Calculated properties

polar orthorhombic ZrO2 (space group 29) with a cation-site Ge fraction of 6.25%, epitaxially strained to the (001) plane of the polar phase at -2% biaxial strain, in its own lowest-energy orientation, single Zr30Ge2O64 SQS by r²SCAN+rVV10 → effective coordination number of Ge 5.6, mean bond length of Ge 1.920 Å, effective coordination number of Zr 6.5, mean bond length of Zr 2.137 Å, effective coordination number of O 3.2, mean bond length of O 2.117 Å